DFT results

With r2SCAN, we obtain for Al32CoN31 (P-43m) an incompressibility of 202 GPa.
Calculations on Al2CdN4Si (Cmc21) with HSE06 yield a net spin moment of 0.00 μB/atom.
Calculations on As3Cs2Sb3Te (P21/c) with r2SCAN+rVV10 yield a net spin moment of 0.00 μB/atom.
With r2SCAN, we obtain for wurtzite beryllia (P63mc) a net spin moment of 0.00 μB/atom.